First-principles data

CoSi2 (cobalt disilicide) (#225), Zr on Si's site near Si on Co's site
functional: r2SCAN meta-GGA
remark: not checked against measurements
formation energy relative to that of off-center Zr on Co's site: -0.31 eV